First-principles data

When substitutional gold on the arsenic site (Au_As) in monoclinic As₂Te₃ (Wyckoff letter i, multiplicity 4, bonded to 6 Te, mean bond length 2.87 Å) is calculated with DD-RSH-CAM (remark: this charge state isn't settled), the minimum Au–Te interatomic distance in charge state +2 is 2.65 Å, the off-center displacement of Au (charge state +2) is 0.26 Å, the minimum Au–Te interatomic distance in charge state -2 is 2.63 Å and the off-center displacement of Au (charge state -2) is 1.39 Å.